DFT results

| crystal | symmetry | system | functional | remark | result |
|---|---|---|---|---|---|
| α-cristobalite SiO2(101) with 4.9 NH2 per nm² | - | surface N atom (bonded to H and Si, and to Sn of the adsorbate; donating an H bond to N; level with the adsorbate-free surface's top heavy atom) beside the adsorbed product of the step N-H* + Sn(NMe2)4 → N-Sn(NMe2)3* + HNMe2, coverage 0.61 per nm² | HSE06 ΔSCF on r²SCAN+rVV10 geometries | its lab check passed, but had no case like this; one of several forms of this termination; the surface is metastable, as it has a lower form; the product may have lower forms | core-level N 1s binding energy (from the vacuum level of the adsorbate-free surface, calibrated to one measured line) 401.86 eV |
| Mo(110)-(2×1) with 0.5 ML of O in threefold hollow sites | - | C atom (in C4H10N; bonded to 2 H, N and C; one of 2 alike) of reacted Hf(NEt2)4 (split into C12H30HfN3 (on O) and C4H10N (on Mo)), coverage 0.55 per nm² | r²SCAN on r²SCAN+rVV10 geometries | other products may be lower | Bader charge of C (ground state) 0.32 e; Bader charge of C (with the core hole, counting its charge) -0.79 e; adsorbate's gain of Bader electrons with the core hole (which overstates the charge transfer) 0.49; range of the initial-state C 1s shifts over the like atoms (highest less lowest) 0.30 eV |
| V | Im-3m | interstitial B, most stable site, B next to 6 V, B taken from α-rhombohedral B | RPBE on rescaled r²SCAN geometries | the same calculation in r2SCAN missed its lab check on heats of solution; run without spin, though r2SCAN would give the crystal moments | solution energy (without zero-point energy) 0.15 eV |
| H-terminated Si(110) (one H per surface Si atom) | - | etch step (*Si)(*SiH)2Si(NH2) + H2O(g) → (*Si)(*SiH)Si(NH2)(OH) + *SiH2 (H2O breaking the Si-Si chain bond), 1.25 nm² cell | r²SCAN+rVV10 | this method missed its lab check on barriers | activation barrier (from the adsorbed state) 2.13 eV; transition-state energy (relative to the separated reactants) 1.84 eV; reverse barrier 1.51 eV |
| ZrO2 | P4_2/nmc, no. 137 | Be incorporated on the Zr sublattice | DD-RSH-CAM | - | emission width at 300 K (electron capture at charge +3) 0.96 eV |
| wurtzite GaN alloyed with Mg and Sn at 12.5% and 12.5% of the cation sites, respectively | - | stress-free, one quasi-random Ga36Mg6Sn6N48 cell, lowest unconstrained path found for polarization reversal in 48 formula units | r2SCAN | not checked against measurements | switching barrier 94.5 meV per formula unit |
| AlCl3 adsorbed on Al-terminated γ-TiAl(110) precovered with 8.8 Cl per nm² | - | 1.37 nm² cell | rev-vdW-DF2 | the surface itself rearranges; the layer rearranges into a higher form than its reference, and a lower one may exist; an adsorbed state may be short-lived; the layer has a lower arrangement that the search missed; the search may have missed a lower arrangement of the layer; may include a further rebuilding of the surface; the layer is metastable | shortest bond from adsorbate Al to surface Al 2.68 Å; shortest bond from adsorbate Al to surface Ti 2.73 Å; shortest bond from adsorbate Cl to surface Al 2.38 Å; longest Al-Cl bond length within the adsorbate 2.32 Å |
| a-InGaO (In:Ga = 2:1) | - | O atom (bonded to 2 In and 1 Ga; 2.93 Å from the defect) at an O vacancy holding one H (charge -1; as H on metal; the missing O was bonded to 2 In and 2 Ga; nearest metals In at 1.9 Å, Ga at 1.9 Å, Ga at 2.1 Å, In at 2.6 Å and Ga at 3.5 Å) | HSE06 on r²SCAN geometries | such values missed their lab check; a learned potential made the glass; metals trap two of the electrons, and in HSE06 such forms are almost never as stable as charge +1 | quadrupole coupling C_Q of ¹⁷O 4.91 MHz |
| unpassivated In0.5Ga0.5As(110) surface | - | etch step *AsH + HF(g) → F (on 1 In) + *AsH-H (HF splitting its H-F bond; once the site has reacted with 1 HF), 1.46 nm² cell | r²SCAN+rVV10 | the alloy is an ordered stand-in; charges from the smooth valence density | total Bader charge of the atoms that came from the gas (with the products adsorbed) -0.80 e |
| AlN | - | complex of Si incorporated on the Al sublattice and a N monovacancy, charge +1, spin 1/2, about Cs symmetry, nucleus: Al with 4 N at 1.88 to 1.90 Å, 6.3 Å from the atom with the most spin, mean of 2 alike | HSE06 | the isotropic part lacks core polarization | isotropic ²⁷Al hyperfine coupling a 11.3 MHz; axial ²⁷Al hyperfine coupling b (A∥ = a + 2b) 1.24 MHz |
| cubic Y2O3 | Ia-3, no. 206 | Fe incorporated on the Y sublattice, on the 8a site with 6 O neighbours at a mean 2.28 Å | DD-RSH-CAM | less sure for a partly filled d or f shell; the host's gap may be too wide; this method missed its lab check | transition level above valence band (0/-1) 4.65 eV; transition level below conduction band (0/-1) 2.43 eV |
| activated complex in the gas-phase protolytic reaction between Ti(CH3)Cl3 and HCOOH that yields Ti(HCOO)Cl3 and CH4 | - | singlet path | ωB97X-D3(BJ) | - | magnitude of the imaginary frequency 1275 cm-1; total Hirshfeld charge on the first reactant's atoms -0.05 e |
| bare Al(111) | - | intact adsorbed Hf(NEtMe)4, coverage 0.69 per nm² | r²SCAN on r²SCAN+rVV10 geometries | - | work function with the adsorbate 2.85 eV |
| the aqueous cleavage of the Si-O bond of Si(OH)3-OSn(OH)3 (a cluster model of a silicate of Sn) by water | - | 3 further explicit waters, in pure water, associative path | LC-ωPBE-D3(BJ)/SMD//B3LYP-D4 | this method missed its lab check; the metal has fewer neighbors than in many solids, so may react far more easily than its film; the metal may hold too few waters; forms with a further bridge, which can be much lower, were left out | Gibbs energy barrier at 25 °C (largest rise from the reactants or any minimum reached first) 61.0 kJ/mol; log10 of the Eyring rate per bond in s⁻¹ (25 °C, in pure water) 2.1 |
| short-circuited Mo(110)/Hf0.5Zr0.5O2(001)/Mo(110) capacitor with a polar Pca2_1 film | - | 8 cation planes thick, ordered alloy, bcc Mo strained to fit the film, single domain, polarization counted from cubic fluorite, with Sn in place of all the outermost cations at its top interface, polarized away from the top interface, planes counted from the interface that the polarization points away from | r²SCAN+rVV10 | not checked against measurements; an interface reacted | mean cation Bader charge in cation plane 7 2.66 e; mean cation Bader charge in cation plane 8 2.31 e |
| SiO2 on Si0.75Ge0.25(001) pseudomorphic to Si | - | Si dangling bond (backed by two Si and one Ge, a model of the Pb1 centre) with added O near the interface, 1.0 Å into the Si0.75Ge0.25 from interface 1 | HSE06 | one site in one model; the passivant also bonds to other atoms; its rebonding leaves an atom further out short of a bond; its depth differs with its charge; this method missed its lab check | isotropic Ge-73 hyperfine coupling of the atom with the most spin (charge state 0) -129.0 MHz |
| In-Ga-Zn oxide (amorphous, 1:4:1 metal atomic ratio) | - | O atom (neighbours Ga at 1.86 Å (which has 5 O), Ga at 1.89 Å (5 O), In at 2.11 Å (5 O)), defect-free, quenched sample 7, 1 eV broadening, energy scale calibrated to ZnO's measured peak | LAK with a full core hole on r²SCAN geometries | not checked against measurements; a learned potential made the glass | peak cross-section of the O K-edge absorption (1st of 2 peaks) 1.24 Mb; peak cross-section of the O K-edge absorption (2nd of 2 peaks) 0.65 Mb |
| In-Ga-Zn oxide (amorphous, 3:1:1 metal atomic ratio) | - | In atom (bonded to 6 O; to 5 O without the defect; 2.55 Å from the defect) at interstitial H (charge +1; as a hydroxyl; nearest metals In at 2.3 Å, In at 2.6 Å, In at 2.7 Å, In at 2.9 Å and In at 3.3 Å) | LAK on r²SCAN geometries | such values missed their lab check, which had only other elements; a learned potential made the glass; includes a lasting rearrangement of the glass | quadrupole coupling C_Q of ¹¹⁵In 188 MHz |
| one Na atom on a free-standing trigonal-prismatic (1H) WSe2 monolayer missing one Se atom from its upper face | - | where it lands from above | r²SCAN+rVV10 | - | shortest Na-Se distance 3.24 Å |
| In-Ga-Zn oxide (amorphous, 2:3:1 metal atomic ratio) | - | O atom (bonded to 1 Ga and 2 Zn; 3.57 Å from the defect) at an O vacancy holding one H (charge -1; as H on metal; the missing O was bonded to 2 In and 1 Ga; nearest metals In at 1.6 Å, Ga at 2.4 Å, In at 2.4 Å, Ga at 2.8 Å and Zn at 3.1 Å) | r2SCAN | not checked against measurements; a learned potential made the glass; metals trap two of the electrons, and in HSE06 such forms are almost never as stable as charge +1; without the cell's charged background, about 0.2 eV higher per unit of positive charge; with the core hole its sign may differ | initial-state O 1s binding-energy shift (relative to its element's mean in the defect-free film) -0.83 eV; initial-state O 1s binding-energy shift (relative to the same atom without the defect) -0.19 eV |
| antiparallel MgBr2/GaSe heterobilayer with AbbA AcB stacking (MgBr2 on top) | - | sites lettered from the bottom, anions in capitals, strained to a common lattice | r²SCAN+rVV10 | not checked against measurements | energy relative to AbbA BaC stacking 55.56 meV per unit cell; interlayer spacing between the facing atomic planes 3.935 Å; electrostatic potential step (vacuum above minus below) 33.7 mV |
| protonolysis reaction MoF5I(g) + HI(g) → MoF4I2(g) + HF(g) | - | - | ωB97X-D3(BJ) | - | Mo-I distance (new bond in the first product) 2.61 Å; Mo-I Mayer bond order (new bond in the first product) 1.26; Hirshfeld charge on the Mo in the first product 0.88 e; H-F distance (new bond in the second product) 0.93 Å; H-F Mayer bond order (new bond in the second product) 0.97 |
| reaction Ni(dmap)2(g) + 3/2 [Al(CH3)2Cl]2(g) → NiAl(s) + 1/2 Al(dmap)(CH3)2(g) + 3/2 Al(dmap)Cl2(g) + 5 CH3(g) | - | dmap: 1-dimethylamino-2-propoxide | rev-vdW-DF2 | this method missed its lab check, putting depositions too far uphill | electronic reaction energy 5.51 eV; reaction free energy with each gas at 1 bar (200 °C) 1.90 eV; reaction free energy with each gas at 1 bar (300 °C) 1.25 eV; reaction free energy with each gas at 1 bar (400 °C) 0.61 eV |
| a-GaZnO (Ga:Zn = 1:1) | - | Zn atom (neighbours O at 1.93, 1.99, 2.01 and 2.05 Å; nearest metal Zn at 3.16 Å; 2.34 Å from the defect) at interstitial H (charge +1; as a hydroxyl; nearest metals Zn at 2.3 Å, Ga at 2.6 Å, Ga at 2.6 Å, Zn at 2.6 Å and Zn at 2.7 Å) | LAK ΔSCF on r²SCAN geometries | not checked against measurements; a learned potential made the glass; without the cell's charged background, about 0.2 eV higher per unit of positive charge | core-level Zn 2p binding-energy shift (relative to its element's mean in the defect-free film) 0.73 eV |